Simulation summary

Crystal  Space group  System  experimental value  Functional  Remark  Result
Al2PSb  I-42d  (110) surface, 10.3 Å film  -  BEEF-vdW  doubtful: it includes the strain energy of another functional's geometry  surface energy σ 0.76 J/m^2
stannite Cu2ZnGeS4  I-42m  V substituting for Zn, 1 in 4  undoped Cu2ZnGeS4 (stannite, I-42m): band gap 2.25 eV (300 K, direct)  hybrid DFT (HSE06)  doubtful: the moment doesn't fit the electron count, so bands are partly filled on this k-mesh  calculated largest energy gap near the Fermi level 0.751 eV; calculated HOMO-LUMO gap 0.000 eV; total spin moment ms of the cell 1.25 μB; maximum local spin moment 1.597 μB
Ti2GaN MAX phase  -  manganese on the titanium site, on 1 of 16 sublattice sites  -  r²SCAN+rVV10  -  electronic density of states near the Fermi level (within about 0.4 eV) 0.404 states/eV per atom; near-EF spin polarization -1.24 %; total spin moment ms of the cell 3.8 μB; maximum local spin moment 3.503 μB
In2TiF6  C2/m  sulfur on the fluorine site (site 1 of 2), on 1 of 18 sublattice sites  -  DFT (PBEsol)  -  substitution energy 4.06 eV
CrCo5(010)  Amm2  film thickness 6.1 Å  -  DFT (r2SCAN)  doubtful  work function 4.48 eV
BaCu2In  P63/mmc  -  -  DFT-LDA  -  elastic constant C33 69.54 GPa; elastic constant C44 12.10 GPa; Hill-averaged Poisson ratio 0.328; polycrystalline longitudinal sound velocity 3.506 km s⁻¹; aggregate shear-wave velocity VS 1.774 km s⁻¹; elastic Debye temperature θD 206.7 K
Fe2Ni7  P-62m  neutral antisite nickel on the iron sublattice, simulation box of 27 atoms  -  DFT (r2SCAN)  -  electronic density of states near the Fermi level (within about 0.4 eV) 0.929 states/eV per atom; near-EF spin polarization -67.72 %; total spin moment ms of the cell 29.91 μB; maximum local spin moment 3.091 μB
TiMoSe4  C2/m  free-standing 2D crystal, 1-layer  -  HSE06+D3(BJ)  -  electronic density of states near the Fermi level (within about 0.2 eV) 0.259 states/eV per atom
Mg16PSe15  Imm2  -  -  SCAN+rVV10  -  maximum local spin moment 0.324 μB
WNi3(0001)  P63/mmc  film thickness 4.2 Å  -  DFT (PBEsol)  -  surface energy σ 2.41 J/m^2
Sc4Co2Au  R-3m  (0001) surface, 7.1 Å film  -  WC  -  calculated band gap 0.00 eV
Sc4IrNi2(0001)  R-3m  film thickness 7.2 Å  -  DFT-LDA  doubtful: it includes the strain energy of another functional's geometry  surface energy σ 1.18 J/m^2
Sc10In3Te3  P-62m  -  -  HSE12s  -  electronic density of states near the Fermi level (within about 0.4 eV) 0.610 states/eV per atom
CsCdBrCl2  P4/mmm  -  -  DFT (PBEsol)  -  electron band mass 0.21 m_e
SnGe2Si2(001)  C2/m  hydrogen-terminated film, 11.0 Å thick  -  DFT (r2SCAN)  -  calculated band gap 0.94 eV
Ir3Co4  P-1  (001) surface, 11.6 Å film  -  hybrid DFT (HSE06)  doubtful  work function 4.84 eV